the reaction Si3H8* → SiH3SiHSiH3* + H* on Si-terminated NbSi2(10-12) precovered with 13.7 Si per nm², 1.53 nm² cell; harmonic transition-state theory on RPBE//rev-vdW-DF2 (remark: the layer has a lower arrangement that the search missed); log10 of the site-normalized backward rate constant in s⁻¹ at unit coverages, 300 °C -1.7; base-10 logarithm of the reactive sticking coefficient at 300 °C -13.8
hexagonal GaN, Sn_Ga-Mn_Ga, charge 0, spin 5/2, about C1 symmetry, nucleus: Mn with 4 N at 2.05 to 2.09 Å, part of the defect and with the most spin; DD-PBE0 on HSE06 geometries (remark: not checked against measurements); manganese-55 quadrupolar coupling constant 15.9 MHz
cubic Y2O3 [Ia-3], Ge on Y's site next to Ge on Y's site, charge -1, spin 1/2, on the Y site with 6 O at a mean 2.28 Å and the Y site with 6 O at a mean 2.28 Å, about C1 symmetry, nucleus: Ge with 3 O at 1.78 to 1.87 Å, part of the defect and with the most spin; hybrid DFT (HSE06) (remark: this charge is never the stable one; the isotropic part lacks core polarization); isotropic ⁷³Ge hyperfine constant -789 MHz; ⁷³Ge anisotropic hf coupling A_aniso (A∥ = A_iso + 2A_aniso) -18.9 MHz
IrF adsorbed on the Ir (100) facet; rev-vdW-DF2 (remark: this method missed its lab check); energy of formation from Ir(s), HF(g) and H2(g) -0.18 eV